Simulation summary

| Formula | Case | Theory | Remark | Result |
|---|---|---|---|---|
| amorphous In-Ga-Zn-O (In:Ga:Zn = 3:1:1) | O atom (bonded to 4 In at 2.11 to 2.18 Å), defect-free, melt-quenched sample 4 | HSE06 on r2SCAN geometries | such values missed their lab check; a learned potential made the glass | ¹⁷O quadrupole coupling constant (C_Q) -2.32 MHz |
| amorphous In-Ga-Zn-O (In:Ga:Zn = 3:1:2) | O atom (bonded to 1 Ga and 3 Zn at 1.85 to 2.11 Å), defect-free, melt-quenched sample 6 | r2SCAN with semicore states | such values missed their lab check; a learned potential made the glass | ¹⁷O quadrupole coupling constant (C_Q) -3.28 MHz |
| amorphous InGaO_x (In/Ga = 1/1) | O atom (bonded to 1 In and 2 Ga; 3.05 Å from the defect) (the higher in coupling of 2 such) at an O vacancy (charge +2; the missing O was bonded to 1 In and 2 Ga; nearest metals In at 2.1 Å, Ga at 2.2 Å, Ga at 2.3 Å, Ga at 2.7 Å and Ga at 3.2 Å) | LAK on r2SCAN geometries | such values missed their lab check; a learned potential made the glass; includes a lasting rearrangement of the glass | ¹⁷O quadrupole coupling constant (C_Q) 6.21 MHz |
| amorphous In-Ga-Zn-O (In:Ga:Zn = 1:3:2) | O atom (bonded to 2 In, 1 Ga and 1 Zn at 1.85 to 2.32 Å), defect-free, melt-quenched sample 7 | DFT (r2SCAN) | such values missed their lab check; a learned potential made the glass | ¹⁷O quadrupole coupling constant (C_Q) -2.77 MHz; quadrupole asymmetry parameter η 0.36 |